Calculated properties

- Cu2HgSnSe4 [Pmn21, No. 31]: r2SCAN+rVV10 Hg quadrupolar coupling constant CQ (absolute value) 26.1 MHz, Hg NQR frequency ν_NQR (highest line) 13.5 MHz
- MgFe4Pt5 [P4/mmm, No. 123]: r2SCAN + SOC magnetocrystalline anisotropy constant 3.89 MJ/m³, magnetic anisotropy energy (MAE) 0.86 meV per magnetic atom, magnetic anisotropy field HK 8.2 T, dimensionless magnetic hardness (κ) 1.86, upper limit of the energy product 281 kJ/m³
- MnPdCu2 [P4/mmm, No. 123]: r2SCAN + SOC orbital moment of Mn for c-axis magnetisation 0.010 μ_B, orbital moment of Pd for c-axis magnetisation 0.016 μ_B, Mn orbital moment for magnetization along the a axis 0.010 μ_B
- ZnS [P63mc], holes: r2SCAN + SOC Seebeck coefficient α for a doping density of 1e+18/cm³ at 600 K 676 μV/K, Seebeck coefficient α for a doping density of 1e+19/cm³ at 600 K 479 μV/K, Seebeck coefficient α for a doping density of 1e+21/cm³ at 600 K 118 μV/K
- Sc2TiNi9 [P4/mmm, No. 123]: r2SCAN + SOC magnetocrystalline anisotropy constant 0.0053 MJ/m³, magnetic anisotropy energy (MAE) 0.0005 meV per magnetic atom
- sillimanite (Al2SiO5) [Pnma], Ti on Al's site, site 4c at 0.15 0.25 0.36, in the growth that favours it most: r2SCAN with HSE06 band edges defect formation energy ΔHD,q (q = 0, EF = EV) 1.16 eV
- Ba2PtIrN2 [Pmmm, No. 47], 193Ir Mössbauer spectrum: r²SCAN electric quadrupole splitting at the iridium nucleus -8.53 mm/s, electric field gradient Vzz at Ir -55.3 ×10²¹ V/m², iridium electric field gradient (EFG) asymmetry parameter 0.08
- Ti3Sn [Pmmn, No. 59]: r2SCAN + SOC magnetocrystalline anisotropy constant 0.018 MJ/m³, magnetic anisotropy energy (MAE) 0.0027 meV per magnetic atom
- CoW2Cl10 [Cc, No. 9]: r2SCAN+U+rVV10 shifted to the HSE06 gap RI at 589 nm (22° from the c axis) 2.18, refractive index along the b axis at 589 nm 2.30, 589 nm refractive index along an indicatrix axis inclined at 34° to a 2.55
- Rh2Pt8Zn [C2/m, No. 12]: r2SCAN + SOC Rh orbital moment for magnetization along the b axis 0.007 μ_B, orbital moment per Rh atom for M ∥ [0.17 0 1] 0.006 μ_B
- C6H18CoHgN4Sb2Se5 [P-1, No. 2]: r2SCAN+rVV10 electric field gradient Vzz at Hg 22.7 ×10²¹ V/m², mercury electric field gradient (EFG) asymmetry parameter 0.57, Hg quadrupolar coupling constant CQ (absolute value) 212 MHz, Hg NQR frequency ν_NQR (highest line) 112 MHz
- Cs2Pb(NO3)2Cl2 [I41/amd, No. 141], electrons: HSE06 + SOC Seebeck coefficient α for a doping density of 1e+18/cm³ at 900 K -586 μV/K, Seebeck coefficient α for a doping density of 1e+19/cm³ at 900 K -387 μV/K, Seebeck coefficient α for a doping density of 1e+20/cm³ at 900 K -189 μV/K, Seebeck coefficient α for a doping density of 1e+21/cm³ at 900 K -44 μV/K
- dreyerite (BiVO4), vanadium self-interstitial: DD-RSH-CAM (remark: further charges may be stable) charge-state transition level (4+/5+) referenced to the VBM 0.84 eV, charge-state transition level (+/3+) under the CBM 1.89 eV
- SrF [P4/nmm, No. 129]: r2SCAN+rVV10 intraband plasma frequency 1.31 eV, vF,rms 2.83 ×10⁵ m/s, ρλ 85.8 ×10⁻¹⁶ Ω m², ħω_p,min 0.48 eV, largest principal plasma frequency 1.56 eV, ρλ product along the best axis 60.8 ×10⁻¹⁶ Ω m²
- Cr3IrB3 [Cmcm, No. 63], 193Ir Mössbauer spectrum: r²SCAN electric quadrupole splitting at the iridium nucleus 4.43 mm/s, electric field gradient Vzz at Ir 27.0 ×10²¹ V/m², iridium electric field gradient (EFG) asymmetry parameter 0.63
- Pt4Cu3Al [I4/mmm, No. 139]: r²SCAN width of the energy range where the principal components of Re ε differ in sign 0.00 eV